Computed values

formula & symmetry & case & method & remark & result \\
\hline
tetragonal HgZn$_{2}$BeTe$_{4}$ & P-42m, #111 & (100) face & r2SCAN+rVV10 & - & specific surface energy 0.5 J/m^2 \\
triclinic Li$_{6}$TlSn$_{8}$Br$_{24}$ & P-1, #2 & (011) face & r2SCAN meta-GGA & perhaps lowered by a distortion & specific surface energy 0.1 J/m^2 \\
hexagonal HfCo$_{3}$B$_{2}$ & P6/mmm, #191 & (11-20) face, no spin & r2SCAN meta-GGA & - & electron work function 4.2 eV \\
monoclinic Li$_{2}$Mg$_{2}$Hg$_{3}$Al$_{2}$S$_{9}$ & Cm, #8 & (110) face & r2SCAN+rVV10 & - & specific surface energy 0.6 J/m^2 \\